First-principles data

α-cristobalite SiO2(101) with 4.9 Cl per nm², inhibitor layer of aniline (bound by aniline + Cl* → C6H6N* + HCl), 1.63 nm² cell
functional: rev-vdW-DF2//r2SCAN+rVV10
remark: r2SCAN+rVV10 missed its lab check on layers' densities and losses; this layer may not form
saturation coverage (until sites run out or further molecules gain over 0.5 eV less than the first): 4.9 molecules per nm²